Calculated properties

Compound & Symmetry & Case & Theory & Nb-site substitutional solution enthalpy of Y [eV] & Heat of solution of yttrium on the niobium sublattice at the solubility limit [eV] & Change in supercell volume on replacing one niobium atom with yttrium [Å3] & Y–vacancy binding energy for Y on the Nb site [eV] \\
\hline
beta-diniobium nitride & P$\bar{3}$1m & isolated Y impurity & r2SCAN & 0.04 & 1.28 & 6.7 & -0.05 \\
rock-salt niobium carbide & - & isolated Y impurity & r2SCAN & -0.62 & 0.62 & 6.9 & 0.20 \\